According to DD-r²SCAN, a Ca substitutional on Hf in m-HfO2 (net spin 1 μB at charge -1 and 0 μB at charge -2) (remark: one charge is never the lowest (negative U); the host also self-traps holes; such values missed their lab check) has a vertical photoionization energy (hole release from charge -1) of 2.81 eV.